Computed values

r²SCAN ΔSCF on r²SCAN+rVV10 geometries predicts that an O atom (in ClHInO; bonded to H and In, and to Ga of the surface; donating an H bond to O) of the adsorbed product of the step O-InCl2* + H2O → O-InCl(OH)* + HCl (earlier: InCl3 monomer binds at O-H and loses Cl as HCl) on amorphous InGaZnO4 with 6.9 OH per nm² (coverage 0.86 per nm²) (remark: its lab check passed, but had no case like this; one small patch, and a learned potential made the glass; the surface is metastable, as it has a lower form; the product may have lower forms) has a binding energy Eb of the oxygen 1s level with respect to the vacuum level of the surface without adsorbates (calibrated to one measured line) of 535.82 eV, an O 1s chemical shift referenced to the substrate's own O 1s line of 1.27 eV, an O 1s CLS in the initial-state approximation, relative to the substrate peak of 0.24 eV and a relaxation contribution to the O 1s chemical shift with respect to the substrate peak of 1.03 eV.
PBEsol ΔSCF on r²SCAN+rVV10 geometries predicts that an O atom (bonded to C, and to In of the surface) of intact adsorbed HCOOH on clean (110) surface of InP (adsorbed at an areal density of 0.68/nm²) (remark: its lab check passed, but had no case like this; less sure, as electrons probably drifted into a level that the hole pulls down) has a binding energy Eb of the oxygen 1s level with respect to the vacuum level of the surface without adsorbates (calibrated to one measured line) of 537.64 eV.
r²SCAN ΔSCF on r²SCAN+rVV10 geometries gives an O atom (bonded to 3 W of the surface) of reacted SOCl2 (split into S (on W), O (on W) and 2 × Cl (on W)) on uncovered (110) face of tungsten (adsorbed at an areal density of 0.88/nm²) (remark: its lab check passed, but had no case like this; other products may be lower) an EB(O 1s) (EF = 0, calibrated to one experimental line) of 530.51 eV.
r²SCAN ΔSCF on r²SCAN+rVV10 geometries predicts that a surface O atom (bonded to H and Hf, and to Hf of the adsorbate; donating an H bond to N; 0.1 Å above the adsorbate-free surface's top heavy atom) beside intact adsorbed Hf(NEt2)4 on HfO₂(1̄11) (monoclinic, hydroxylated, 2.3 terminal OH nm⁻² + 2.3 bridging OH nm⁻²) (adsorbed at an areal density of 0.57/nm²) (remark: its lab check passed, but had no case like this; at best metastable, as a reacted form is lower) has a binding energy Eb of the oxygen 1s level with respect to the vacuum level of the surface without adsorbates (calibrated to one measured line) of 535.74 eV, an O 1s chemical shift referenced to the substrate's own O 1s line of 0.54 eV, an O 1s CLS in the initial-state approximation, relative to the substrate peak of -0.06 eV and a relaxation contribution to the O 1s chemical shift with respect to the substrate peak of 0.60 eV.
HSE06 ΔSCF on r²SCAN+rVV10 geometries predicts that a surface O atom (bonded to 2 Ti, and to Ti of the adsorbate; 1.0 Å below the adsorbate-free surface's top heavy atom) beside the adsorbed product of the step O-H* + TiCl4 → O-TiCl3* + HCl on hydroxylated anatase TiO₂(001) at a terminal OH coverage of 4.7 nm⁻² (adsorbed at an areal density of 0.78/nm²) (remark: its lab check passed, but had no case like this; the real surface's full reconstruction is left out; the product may have lower forms) has a binding energy Eb of the oxygen 1s level with respect to the vacuum level of the surface without adsorbates (calibrated to one measured line) of 536.02 eV and an O 1s chemical shift referenced to the substrate's own O 1s line of 0.26 eV.
r²SCAN ΔSCF predicts that an added O atom (bonded to 5 Ti at 2.12 to 2.29 Å; in the electrode's outer plane) at O on N's site (in the electrode's outer plane) in a stack of TiN(001)/amorphous SiO₂/TiN(001) with an excess of 1.7 O atoms nm⁻² (remark: atoms' shifts narrowly missed their lab check; one small model of the interface; the oxide's binding energies are probably too high) has an O 1s core-electron binding energy (CEBE) from the Fermi level, with one-line calibration to experiment of 530.72 eV.
PBEsol ΔSCF on r²SCAN+rVV10 geometries gives an O atom (in ORu; bonded to Ru, and to 2 Ta of the surface) of reacted RuO4 (split into ORu (on Ta) and 3 × O (on Ta)) on uncovered (110) face of tantalum (adsorbed at an areal density of 0.81/nm²) (remark: its lab check passed, but had no case like this; other products may be lower) an EB(O 1s) (EF = 0, calibrated to one experimental line) of 530.78 eV.
PBEsol ΔSCF on r²SCAN+rVV10 geometries gives an O atom (in C3H9O3Sn; bonded to C and Sn, and to Zn of the surface) of the adsorbed product of the step O-H* + Sn(OMe)4 → O-Sn(OMe)3* + MeOH on hydroxyl-terminated wurtzite ZnO(0001) with bridging OH at a surface density of 5.6 nm⁻² (adsorbed at an areal density of 0.92/nm²) (remark: its lab check passed, but had no case like this; the slab has an unscreened polarization field; the slab's own field lowers the top's lines by roughly 0.2 eV against the substrate's; the product may have lower forms) a binding energy Eb of the oxygen 1s level with respect to the vacuum level of the surface without adsorbates (calibrated to one measured line) of 534.95 eV and an O 1s chemical shift referenced to the substrate's own O 1s line of 1.43 eV.
HSE06 ΔSCF on r²SCAN+rVV10 geometries gives a surface O atom (bonded to H and 2 Al, and to Al of the adsorbate; donating 2 H bonds to O; level with the adsorbate-free surface's top heavy atom; one of 3 alike) beside intact adsorbed AlI3 on hydroxylated α-Al2O3(0001), with 15.3 bridging OH per nm² (coverage 0.73 per nm²) (remark: its lab check passed, but had no case like this) a binding energy Eb of the oxygen 1s level with respect to the vacuum level of the surface without adsorbates (calibrated to one measured line) of 536.22 eV and an O 1s chemical shift referenced to the substrate's own O 1s line of 2.06 eV.
PBEsol ΔSCF on r²SCAN+rVV10 geometries gives a surface O atom (bonded to 5 La; 3.3 Å below the adsorbate-free surface's top heavy atom) beside reacted XeF2 (split into Xe (with no bond to the surface) and 2 × F (on La)) on hydroxyl-terminated hexagonal La₂O₃(0001) with a surface OH density of 10.0 nm⁻² (adsorbed at an areal density of 0.83/nm²) (remark: its lab check passed, but had no case like this; one of several forms of this termination; the surface is metastable, as it has a lower form; other products may be lower; a little less sure, as it converged slowly) a binding energy Eb of the oxygen 1s level with respect to the vacuum level of the surface without adsorbates (calibrated to one measured line) of 532.06 eV.
HSE06 ΔSCF on r²SCAN+rVV10 geometries gives a surface O atom (bonded to 2 Ga, and to Si of the adsorbate; 0.2 Å above the adsorbate-free surface's top heavy atom) beside reacted SiMe3Cl (split into C3H9Si (on O) and Cl (on Ga)) on clean β-Ga₂O₃(010) surface (adsorbed at an areal density of 0.73/nm²) (remark: its lab check passed, but had no case like this; the surface is metastable, as it has a lower form; other products may be lower) a binding energy Eb of the oxygen 1s level with respect to the vacuum level of the surface without adsorbates (calibrated to one measured line) of 537.45 eV and an O 1s chemical shift referenced to the substrate's own O 1s line of 1.15 eV.
r²SCAN ΔSCF on r²SCAN+rVV10 geometries predicts that a surface O atom (bonded to Cu, and to C and Al of the adsorbate; 1.1 Å above the adsorbate-free surface's top heavy atom) beside reacted AlMe2Cl (split into CH3AlCl (on Cu and O) and CH3O (with O from the slab, with no bond to the surface)) on clean (111) surface of Cu₂O (adsorbed at an areal density of 0.81/nm²) (remark: its lab check passed, but had no case like this; another termination may be more stable; the surface is metastable, as it has a lower form; other products may be lower) has a binding energy Eb of the oxygen 1s level with respect to the vacuum level of the surface without adsorbates (calibrated to one measured line) of 537.52 eV, an O 1s chemical shift referenced to the substrate's own O 1s line of 1.78 eV, an O 1s CLS in the initial-state approximation, relative to the substrate peak of 0.28 eV and a relaxation contribution to the O 1s chemical shift with respect to the substrate peak of 1.50 eV.
PBEsol ΔSCF on r²SCAN+rVV10 geometries gives a surface O atom (bonded to Si; accepting 2 H bonds from O; 0.2 Å below the adsorbate-free surface's top heavy atom) beside reacted Al(NMe2)3 (turned into C6H20AlN3 (with H2 from the slab, on O)) on α-quartz SiO2(0001) with 9.7 geminal silanols per nm² (coverage 0.70 per nm²) (remark: its lab check passed, but had no case like this; other products may be lower) a binding energy Eb of the oxygen 1s level with respect to the vacuum level of the surface without adsorbates (calibrated to one measured line) of 536.09 eV and an O 1s chemical shift referenced to the substrate's own O 1s line of -1.89 eV.
RPBE ΔSCF on r²SCAN+rVV10 geometries gives an O atom (in C4CrO4; bonded to C; one of 3 alike) of reacted Cr(CO)6 (split into C4CrO4 (on Ir), CO2 (with O from the slab, with no bond to the surface) and CO (on Ir)) on Ir(111) surface with a 1/4 ML (2×2) oxygen overlayer in fcc hollow sites (adsorbed at an areal density of 0.98/nm²) (remark: its lab check passed, but had no case like this; other products may be lower) an EB(O 1s) (EF = 0, calibrated to one experimental line) of 531.99 eV.
LAK ΔSCF on r²SCAN geometries gives an O atom (bonded to 1 Si at 1.64 Å and 1 Ta at 1.91 Å with an angle of 134°; 2.5 Å from the defect's centre; 2.0 Å into the amorphous SiO2 from the electrode's outer plane) at an O vacancy (3.9 Å into the amorphous SiO2 from the electrode's outer plane) in a stack of TaN(001)/amorphous SiO₂/TaN(001) with an excess of 4.0 O atoms nm⁻² (remark: atoms' shifts narrowly missed their lab check; one small model of the interface; the oxide's binding energies are probably too high) an O 1s core-electron binding energy (CEBE) from the Fermi level, with one-line calibration to experiment of 531.21 eV.
r²SCAN ΔSCF on r²SCAN+rVV10 geometries predicts that an O atom (in CH2O2; bonded to C, and to Si of the surface) of reacted HCOOH (inserted into a surface Si-Si bond) on F-covered Si(100)-p(2×1) with all dimers doubly occupied (one F per dimer Si) (adsorbed at an areal density of 0.85/nm²) (remark: other products may be lower) has a binding energy Eb of the oxygen 1s level with respect to the vacuum level of the surface without adsorbates (calibrated to one measured line) of 538.19 eV.
PBEsol ΔSCF on r²SCAN+rVV10 geometries gives an O atom (bonded to H, and to 2 Pt of the surface) of intact adsorbed OH on uncovered (111) face of platinum (adsorbed at an areal density of 0.94/nm²) an EB(O 1s) (EF = 0, calibrated to one experimental line) of 530.59 eV.
PBEsol ΔSCF on r²SCAN geometries predicts that an O atom (bonded to 1 Ti at 1.91 Å and 2 Zr at 2.01 to 2.13 Å; 2.5 Å from the defect's centre; 1.9 Å into the orthorhombic Hf0.5Zr0.5O2 from the electrode's outer plane that the polarization points away from) at interstitial O (1.5 Å into the orthorhombic Hf0.5Zr0.5O2 from the electrode's outer plane that the polarization points away from) in a stack of orthorhombic Hf₀.₅Zr₀.₅O₂ slab between the (111) surfaces of two TiN electrodes, with a further 5.6 O atoms per square nanometre (remark: atoms' shifts narrowly missed their lab check; one small model of the interface; the oxide has a head-to-head domain wall; includes a wider rearrangement of the stack; atoms move off their sites; the oxide's binding energies are probably too high) has an O 1s core-electron binding energy (CEBE) from the Fermi level, with one-line calibration to experiment of 530.26 eV.
LAK ΔSCF on r²SCAN geometries predicts that an O atom (bonded to 3 Al at 1.84 to 2.27 Å and 1 Pt at 2.12 Å; 2.5 Å into the amorphous Al2O3 from the electrode's outer plane) in a stack of a-Al₂O₃ between platinum (111) contacts (remark: atoms' shifts narrowly missed their lab check; one small model of the interface; the oxide's binding energies are probably too high) has an O 1s core-electron binding energy (CEBE) from the Fermi level, with one-line calibration to experiment of 529.48 eV.
r²SCAN ΔSCF on r²SCAN+rVV10 geometries predicts that an O atom (bonded to 2 Si of the surface; one of 2 alike) of reacted O2 (split into 2 × O (on Si)) on Si0.5Ge0.5(100)-(2×1), with one Cl on each dimer atom (coverage 0.82 per nm²) (remark: one random arrangement of the alloy; other products may be lower) has a binding energy Eb of the oxygen 1s level with respect to the vacuum level of the surface without adsorbates (calibrated to one measured line) of 537.16 eV.
r²SCAN ΔSCF on r²SCAN+rVV10 geometries gives an O atom (in C4H10O3P; bonded to P, and to 2 Mo of the surface) of reacted BuPO3H2 (split into C4H10O3P (on Mo) and H (on O)) on Mo(110), with half a layer of O in threefold hollows (2×1) (coverage 0.55 per nm²) (remark: its lab check passed, but had no case like this; other products may be lower) an EB(O 1s) (EF = 0, calibrated to one experimental line) of 531.77 eV.
PBEsol ΔSCF on r²SCAN+rVV10 geometries predicts that an O atom (bonded to C and Si) of intact adsorbed Si(OEt)4 on pristine monoclinic ZrO₂(1̄11) (adsorbed at an areal density of 0.75/nm²) (remark: its lab check passed, but had no case like this) has a binding energy Eb of the oxygen 1s level with respect to the vacuum level of the surface without adsorbates (calibrated to one measured line) of 537.26 eV and an O 1s chemical shift referenced to the substrate's own O 1s line of 1.92 eV.
r²SCAN ΔSCF gives an O atom (bonded to 3 W at 2.06 to 2.35 Å and 1 Hf at 2.06 Å; 2.6 Å from the defect's centre; 1.4 Å outside the electrode's outer plane) at interstitial O (1.3 Å outside the electrode's outer plane) in a stack of W(110)/amorphous HfO₂/W(110) with an excess of 6.2 O atoms nm⁻² (remark: atoms' shifts narrowly missed their lab check; one small model of the interface; the stack has a lower, rebuilt form; includes a wider rearrangement of the stack; the oxide's binding energies are probably too high) an O 1s core-electron binding energy (CEBE) from the Fermi level, with one-line calibration to experiment of 531.27 eV.
LAK ΔSCF on r²SCAN geometries predicts that an O atom (bonded to 1 Mg at 2.05 Å and 3 Hf at 2.11 to 2.19 Å; bonded to the added Mg; 4.3 Å into the monoclinic HfO2(010) from the electrode's outer plane) at Mg on Hf's site (3.2 Å into the monoclinic HfO2(010) from the electrode's outer plane) in a stack of monoclinic HfO₂(010) slab contacted on both sides by TiN(001) (remark: atoms' shifts narrowly missed their lab check; one small model of the interface; the stack has a lower, rebuilt form; the oxide's binding energies are probably too high) has an O 1s core-electron binding energy (CEBE) from the Fermi level, with one-line calibration to experiment of 531.36 eV.
r²SCAN ΔSCF on r²SCAN+rVV10 geometries predicts that an O atom (in C9H21O3Ti; bonded to C and Ti; accepting an H bond from N; one of 3 alike) of the adsorbed product of the step N-H* + Ti(OiPr)4 → N-Ti(OiPr)3* + iPrOH on TiN(111) with a complete NH monolayer at the would-be N positions (adsorbed at an areal density of 1.08/nm²) (remark: its lab check passed, but had no case like this; an idealized termination; the product may have lower forms; the hole is probably overscreened in this small cell) has an EB(O 1s) (EF = 0, calibrated to one experimental line) of 532.06 eV.
HSE06 ΔSCF on r²SCAN+rVV10 geometries gives a surface O atom (bonded to 2 Ta, and to Ti of the adsorbate; 1.8 Å below the adsorbate-free surface's top heavy atom) beside the adsorbed product of the step O-Ti(OiPr)3* + H2O → O-Ti(OH)(OiPr)2* + iPrOH (earlier: Ti(OiPr)4 binds at O-H and loses OiPr as iPrOH) on amorphous Ta₂O₅ with 4.7 OH groups/nm² (adsorbed at an areal density of 0.79/nm²) (remark: its lab check passed, but had no case like this; one small patch, and a learned potential made the glass; the surface is metastable, as it has a lower form; the product may have lower forms) a binding energy Eb of the oxygen 1s level with respect to the vacuum level of the surface without adsorbates (calibrated to one measured line) of 534.94 eV and an O 1s chemical shift referenced to the substrate's own O 1s line of -0.38 eV.